Computed values

[B2GP-PLYP-D3(BJ)//ωB97X-D3(BJ)] gaseous Si(OMe)3(StBu), name: (tert-butanethiolato)trimethoxysilane (remark: not checked against measurements): vertical ionisation energy (VIE) = 8.76 eV, adiabatic ionization potential = 8.19 eV, adiabatic electron affinity (AEA) with the anion as a loose complex of fragments = 0.29 eV, negative-ion vertical detachment energy (ion made up of loosely held fragments) = 3.44 eV
[r2SCAN+rVV10] wurtzite AlN with In on 8.33% of the cation sites, stress-free, one quasi-random Al44In4N48 cell, lowest unconstrained path found for polarization reversal in 48 formula units (remark: not checked against measurements): ferroelectric switching barrier = 92.8 meV per formula unit
[RPBE//r2SCAN+rVV10] 5-fold site of α-AlF3(01-12), reaction AlH* + F* + SiH4(g) → AlH2* + SiH3F(g) at a top Al atom (originally bonded to 5 F), cell area 1.92 nm² (remark: not checked against measurements; a state may be metastable): ΔE of ligand uptake = 0.90 eV
[a collision-limit estimate on ωB97M-V//PBE0-D3(BJ)] gas-phase reaction InMeF2 → InMeF + F (remark: not checked against measurements): log₁₀ of the upper-bound high-pressure-limit rate coefficient in s⁻¹ at 200 °C = -33.8, log₁₀ of the upper-bound high-pressure-limit rate coefficient in s⁻¹ at 300 °C = -24.8, log₁₀ of the upper-bound high-pressure-limit rate coefficient in s⁻¹ at 400 °C = -18.5
[r2SCAN on r2SCAN+rVV10 geometries] Si(100)-(2×1), with one Cl on each dimer atom, intact adsorbed RuO4, coverage 0.85 per nm² (remark: at best metastable, as a reacted form is lower; a bond of the surface opens): adsorption-induced vacuum level shift ΔE_vac (relative to the surface without adsorbate) = 0.13 eV
[r2SCAN+rVV10] SrTiO3 (perovskite, 4 f.u. cell, 3 Ba in place of Sr), lowest arrangement found, (001) film at -2% biaxial strain, space group P4mm, pseudocubic axes a ≤ b (remark: this method missed its lab check; for one orientation of the dopants; the cell is polar, so this may be a frozen ferroelectric's response; r2SCAN+rVV10 missed a lab check of how strain shifts anatase's soft mode; omits the quantum motion that keeps real SrTiO3 non-polar): frequency of the a-polarised soft phonon = 118 1/cm, frequency of the soft mode polarized along b = 118 1/cm, soft-mode frequency (E ∥ c) = 173 1/cm, soft-mode dielectric strength normalised to the sum over all polar phonons (E ∥ a) = 0.21, soft-mode share of the b-axis lattice permittivity = 0.21, relative weight of the soft mode in the phonon part of the permittivity (E ∥ c) = 0.34
[ωB97X-D3(BJ)] gaseous MoCpH(CO)⁻, doublet, anion of: carbonyl(cyclopentadienyl)hydridomolybdenum (remark: a ground state's spin is unsure): net atomic charge of molybdenum in the Hirshfeld scheme = 0.20 e, Cp ligand charge (Hirshfeld) = -0.44 e, charge from Hirshfeld population analysis on the lone H bound to the central Mo = -0.27 e, carbonyl ligand Hirshfeld charge q(CO) = -0.48 e, Hirshfeld spin population on the Mo atom = 0.90, total Hirshfeld spin population of the C5H5 fragment = 0.13
[DFT-r2SCAN] amorphous mixed oxide of indium, gallium and zinc in the atomic proportions 1:2:1, In atom (bonded to 6 O at 2.10 to 2.64 Å), quenched sample no. 4, free of defects (remark: such values missed their lab check, which had only other elements; a learned potential made the glass; the sign means little, as η is near 1): QCC C_Q for In-115 = -189 MHz, quadrupole asymmetry parameter η = 0.92
[RPBE//rev-vdW-DF2] HCO* ⟶ CH* + O* dissociation on the mixed Ru/Si-terminated (110) facet of RuSi (CsCl type): E_TS − E_IS, with the adsorbed reactant as initial state = 1.26 eV
[r2SCAN+rVV10] pristine Cu(111), Co(CO)3(NO) adsorbed, supercell area of 0.88 nm²: shortest adsorbate–surface N–Cu distance (N of the adsorbate, Cu of the surface) = 1.96 Å, shortest adsorbate–surface Co–Cu distance (Co of the adsorbate, Cu of the surface) = 2.49 Å, shortest adsorbate–surface O–Cu distance (O of the adsorbate, Cu of the surface) = 2.03 Å, maximum Co-N bond elongation upon adsorption = 17 %, total Bader charge of the adsorbed molecule = -0.90 e
[r2SCAN-D4/SMD//B3LYP-D4 with 12 explicit outer waters] aqueous equilibrium C10H14N2O8²⁻ ⇌ C10H13N2O8³⁻ + H⁺, ligand, in any protonation state: ethylenediaminetetraacetate (remark: the method's mean absolute error on like measurements is 2.0 log units): acid dissociation exponent at 25 °C = 9.4
[LAK on r2SCAN geometries] amorphous Ga-Zn mixed oxide with a molar Ga-to-Zn ratio of 1:2, O atom (bonded to 2 Ga and 1 Zn at 1.85 to 2.01 Å), quenched sample no. 2, free of defects (remark: such values missed their lab check; a learned potential made the glass): nuclear quadrupole coupling constant C_Q of ¹⁷O = 4.63 MHz
[r2SCAN+rVV10] pristine Mo(110), reaction MoO2Cl2 → MoO2Cl* + Cl* at a full inhibitor layer of methanesulfonic acid (bound by MeSO3H → CH3SO3* + ½ H2; 5.9 per nm²), less one molecule per cell,, supercell area of 1.54 nm² (remark: not checked against measurements; the inhibitors move aside, over an unknown barrier; the reference layer relaxed to a lower form): adsorbed-product state energy with respect to the isolated reactants = -0.82 eV
[PBEsol on rescaled r2SCAN geometries (VASP)] silver (space group Fm-3m, no. 225), Li substituting for Ag at an intrinsic stacking fault (ISF) on (111) (remark: not checked against measurements): E_seg at the site nearest the fault plane, negative for binding = -0.005 eV
[transition-state theory on optB88-vdW//r2SCAN+rVV10] hydroxylated m-ZrO2(-111) with 4.5 × 10¹⁴ bridging OH/cm², reaction O-H* + HfCl4 → O-HfCl3* + HCl at a full inhibitor layer of ethanol (bound by EtOH + OH* → C2H5O* + H2O; 4.5 per nm²), less one molecule per cell,, 1.33 nm² supercell, gas pressure 10 Pa (remark: not checked against measurements; from a constrained structure, not a true saddle; the true top may be higher; with estimated vibrations): log₁₀ of the net reaction rate per surface site (s⁻¹) at 150 °C, side reactions ignored = 4.1, log₁₀ of the net reaction rate per surface site (s⁻¹) at 250 °C, side reactions ignored = 4.1, log₁₀ of the net reaction rate per surface site (s⁻¹) at 350 °C, side reactions ignored = 4.1
[LAK with a full core hole on r2SCAN geometries] amorphous In-Ga mixed oxide with a molar In-to-Ga ratio of 1:1, O atom (of a hydroxyl; neighbours Ga at 2.04 Å (which has 5 O), In at 2.09 Å (6 O); H at 0.982 Å; 0.98 Å from the defect) at interstitial H (charge +1; as a hydroxyl; nearest metals In at 2.7 Å, Ga at 2.7 Å, In at 2.7 Å, Ga at 2.8 Å and In at 2.9 Å), 1 eV broadening, energies calibrated against the measured ZnO peak (remark: such values missed their lab check; a learned potential made the glass; includes a lasting rearrangement of the glass): O K-edge XANES onset energy at σ = 0.25 Mb = 533.12 eV, center of mass of the O K-edge XAS spectrum between 528 and 548 eV = 539.72 eV, O K-edge XANES peak energy (peak 1 of 2) = 537.0 eV, hν at the 2nd of 2 O K-edge absorption maxima = 539.0 eV
[rev-vdW-DF2] Sb_6/α-Al2O3(0001) (clean surface), unreacted with the surface (remark: the same calculation in r2SCAN+rVV10 missed its lab check; the flat form isn't level): energy of the heaped or upright form less the flat-lying form = -0.63 eV
[HSEsol] wurtzite gallium nitride (space group P63mc, no. 186), substitutional Ag impurity at the Ga site, lowest-energy structure taken separately for each charge (remark: not checked against measurements): ΔV_rel (q = -2, E_F = E_V) = 9.1 Å3, relaxation volume of the defect with charge -2, electron chemical potential at the CBM = -2.6 Å3, rate of change of the formation energy with equibiaxial tensile strain in (001), charge -2, Fermi level at the top of the valence band = -118 meV/%, strain coefficient of the formation energy for uniaxial stress along [100], tension positive, charge state q = -2, E_F = VBM = -40 meV/%
[HSE06+rVV10 on r2SCAN+rVV10 geometries] one In atom on free-standing monolayer 1H-MoS2 with one S vacancy in the top face, under 4% biaxial tensile strain (remark: the same calculation in r2SCAN+rVV10 missed its lab check): E_sheet + E_free atom − E_sheet+atom at the most stable site = 3.36 eV, transition-state energy for penetration relative to the free atom = 0.77 eV
[r2SCAN+rVV10] pristine W(110), band of the in-plane vibration of H bonded to three W (mixed with the up-and-down vibration of H bonded to three W; the higher in wavenumber of 2 such; 2 modes per cell) at the reacting site after the step H2 → H* + H* (H2 dissociates at a bond to H), simulation cell of 1.1 nm² (remark: the product may have lower forms): weight of the assigned motion in the band = 60 %
[r2SCAN+rVV10] a rearranged form of bare monoclinic HfO2(001), after replacing 8.5 O per nm² by 2 F each, 1.05 nm² cell (remark: a rebuilt layer, which a real surface needn't reach): number of back bonds broken in the simulation cell = 1
[transition-state theory on RPBE//r2SCAN+rVV10] amorphous SiO2 (4.1 F nm⁻²), etch step (*O)2SiF2 + Cl(g) → (*O)SiClF2 + *O• (Cl• breaking the Si-O back bond, from the Si side; once the site has reacted with 1 HF), initial bond lengths at one Si site: Si–F 1.56 and 1.57 Å, Si–O 1.60 and 1.60 Å, cell area 1.45 nm² (remark: r2SCAN+rVV10 missed its lab check on barriers; one patch of a glass that a learned potential made; one site of one small amorphous model; semilocal DFT tends to lower or remove radicals' barriers; the surface is metastable, as it has a lower form; without the halogen atom's spin-orbit coupling): log10 of the rate of passing over the activation barrier in s⁻¹ per available site, gas reactant at 1 Torr, 25 °C = -18.0, log10 of the rate of passing over the activation barrier in s⁻¹ per available site, gas reactant at 1 Torr, 250 °C = -8.7, log10 of the rate of passing over the activation barrier in s⁻¹ per available site, gas reactant at 1 Torr, 600 °C = -3.7
[a collision-limit estimate on ωB97M(2)//PBE0-D3(BJ)] gas-phase reaction AsH2Cl → AsH2 + Cl (remark: not checked against measurements): log₁₀ of the upper-bound high-pressure-limit rate coefficient in s⁻¹ at 200 °C = -17.6, log₁₀ of the upper-bound high-pressure-limit rate coefficient in s⁻¹ at 300 °C = -11.7, log₁₀ of the upper-bound high-pressure-limit rate coefficient in s⁻¹ at 400 °C = -7.6
[DFT-r2SCAN] ZrO2 with the monoclinic P21/c structure and dual cation substitution by Y (9.38%) and V (9.38%), fully relaxed Zr26Y3V3O64 supercell, one special quasi-random structure (remark: not checked against measurements): direction-averaged optical permittivity = 5.02
[PBEsol + Landauer transport] B solute at the fcc Ir Σ3 (111)[1-10] STGB (coherent twin), interstitial occupancy, solute areal density of 3.12×10¹⁴ cm⁻² (remark: the same calculation in r2SCAN missed its lab check on pure metals' clean boundaries; the solute hardly binds there; the solute's site lies off the boundary plane; may not be converged): ΔRA relative to the clean boundary = 0.0764 fΩ m², specific resistance = 0.173 fΩ m², mean electron reflection probability = 24.9 %, Landauer conductance per unit area = 1.439 ×10¹⁵ S/m²
[rev-vdW-DF2] decomposition SiCl4* → SiCl3* + Cl* over Si-terminated IrSi(011), indexed with b < a < c: Si-Cl bond length in the transition state (breaking bond) = 2.16 Å, ν‡ (magnitude of the imaginary frequency, fixed slab) = 131 1/cm, q_ads(TS), net Bader charge = -0.24 e, zero-point energy correction to the forward activation energy = -0.03 eV
[DFT-r2SCAN] interstitial Ag in a-Si:H with 10 at.% H, charge state 0, averaged over cells (remark: a learned potential made the glass; charge or spin leaves the guest in some cells): N↑ − N↓ in the initial state of migration = 1 μ_B, distance between Ag and the closest neighboring atom in the initial configuration for migration = 2.32 Å, host strain energy at the start of the migration path = 0.47 eV
[B2GP-PLYP-D3(BJ)//ωB97X-D3(BJ)] the gas-phase dissociative electron attachment e⁻ + SnMe3(NMe2) → SnMe3⁻ + NMe2 (remark: not checked against measurements): thermochemical threshold at 0 K = 1.18 eV
[r2SCAN+rVV10] P21/c-phase Hf0.5Zr0.5O2 with 12.5% of the cation sites taken by Al and 6.25% of the anion sites taken by F, fully relaxed Hf14Zr14Al4O60F4 supercell, one special quasi-random structure: effective coordination of Al atoms = 5.1, mean bond length of aluminum atoms = 1.880 Å, effective coordination of Hf atoms = 6.5, mean bond length of hafnium atoms = 2.118 Å, effective coordination of Zr atoms = 6.4, mean bond length of zirconium atoms = 2.124 Å
[HSE06 on r2SCAN geometries] amorphous mixed oxide of indium, gallium and zinc in the atomic proportions 3:1:1, O atom (bonded to 2 In and 1 Zn; 2.52 Å from the defect) at interstitial H (charge -1; as H on metal; nearest metals Zn at 1.7 Å, In at 1.9 Å, Zn at 2.3 Å, In at 2.7 Å and In at 3.3 Å) (remark: such values missed their lab check; a learned potential made the glass; usually not the lowest form at this charge; includes a lasting rearrangement of the glass): nuclear quadrupole coupling constant C_Q of ¹⁷O = 3.98 MHz
[r2SCAN+rVV10] a-SiO2 with OH:Si = 1:6 (Si36O75H6 cell), reaction Si-OH + HCl → Si-Cl + H2O of one molecule with one Si-OH bond, attack on the Si of one SiO4 unit, at a 1.62 Å bond selected for a low-lying product, leaving O attached to 1 H and 1 Si at an angle of 124° (remark: this method missed its lab check on reaction energies; the glass is a bond-switching model): reaction free energy ΔG (T = 25 °C, p = 1 bar for each gas, byproduct desorbed into the gas) = 0.18 eV, reaction free energy ΔG (T = 400 °C, p = 1 bar for each gas, byproduct desorbed into the gas) = 0.15 eV, reaction free energy ΔG (T = 900 °C, p = 1 bar for each gas, byproduct desorbed into the gas) = 0.13 eV
[r2SCAN-D4/SMD//B3LYP-D4 with 12 explicit outer waters] formation of [Au(C6H5N3)(H2O)3]³⁺ from [Au(H2O)4]³⁺ and C6H5N3 in water with loss of H2O, ligand, in any protonation state: benzotriazole (remark: the same calculation in ωB97M-V/SMD missed its lab check; the method's mean absolute error on like measurements is 1.9 log units): log₁₀ K_bind (25 °C) = 6.4